tungsten thermal ALD on the W(110) surface by alternating WOCl4 and (CH3)3CNH2 pulses, doses: 10 Pa for 2 s then 100 Pa for 10 s, with 5 s purges by a mean-field microkinetic model on rev-vdW-DF2 (worse than guessing on published processes) (remark: this model missed its lab check; no growth of W, with solid WCl3 favoured; that may be false, as this functional puts deposition too far uphill) → net W gain per ALD cycle at a substrate temperature of 200 °C 0.00 atoms/nm²